We ran r²SCAN on a Gd₂Ru₂O₇(1 1 0) slab (Fd3̄m, cubic) (terminated by half a layer of GdRu over 2 O) and found that its surface formation energy is 1.60 J m⁻².

We ran r²SCAN on the (1-12) surface of BaSrLaBiO6 (P-1) (ending in 2 O over O) and found that its surface formation energy is 0.92 J m⁻².

When an Y₂Mg(0 2 1) slab (Cmcm, orthorhombic) (terminated by Mg over Y) is calculated with r²SCAN, the surface formation energy is 1.04 J m⁻².

When a MgTa₂N₄(0 0 1) slab (Cmcm, orthorhombic) (terminated by half a layer of MgN over N) is calculated with r²SCAN, the surface formation energy is 1.47 J m⁻².